First-principles data

r2SCAN meta-GGA predicts that intermetallic Pd₃Cu₇ (C2/m) (+1.2% [001] uniaxial strain) has a mean atomic volume of 12.6 Å^3/atom.

PET-OMat-S (machine-learned potential) gives Y2NiGe3 (P6/mmm) (+1.5% biaxial strain in the (11-20) plane) a mean atomic volume of 20.2 Å^3/atom.